Computed values

compound  space group  functional  magnetic moment [μB per atom]
WMoSeS3  P3m1  r2SCAN+D4  0.00
BaSiO3  P212121  r2SCAN  0.00